Simulation summary

At the r2SCAN meta-GGA level, ordered Zn0.5Hg0.5AsP (space group C2, #5) (C2 order with 83% unlike pairs) (remark: doubtful: it includes the strain energy of another functional's geometry) shows a relative energy taking the C2 atomic ordering with 67% unlike-species pairs as zero of 21.18 meV/atom.